{"compound": "Ge₅Si₃", "space_group": "R3m", "method": "TPSS", "computed band gap [eV]": 0.53}
{"compound": "Ta₂Si₃C₄Ge", "space_group": "I4̄m2", "system": "-4.5% biaxial strain in the (110) plane", "method": "MS2", "computed band gap [eV]": 0.00}
{"compound": "tin lead sulfide (SnPbS₂)", "space_group": "R3̄m", "method": "HSE06", "remark": "without LO-TO splitting", "ω_max(Γ) [cm⁻¹]": 232}
{"compound": "Hf2SSe3", "space_group": "C2/m", "method": "PET-MAD-S 1.6+D3(BJ) (machine-learned potential)", "formation energy from the elements [eV per atom]": -1.63}